DFT results

compound; case; theory; remark; BE(Rh 3d5/2) relative to the Fermi edge with single-line experimental calibration [eV]; Rh 3d5/2 CLS relative to the substrate component [eV]
clean Rh(111); "surface Rh atom (bonded to 9 Rh, and to P of the adsorbate; level with the adsorbate-free surface's top heavy atom; one of 2 alike) beside reacted PCl3 (split into P (on Rh) and 3 × Cl (on Rh)), 1.01 nm⁻² coverage"; RPBE ΔSCF on r²SCAN+rVV10 geometries; "its lab check passed, but had no case like this; other products may be lower"; 307.04; -0.18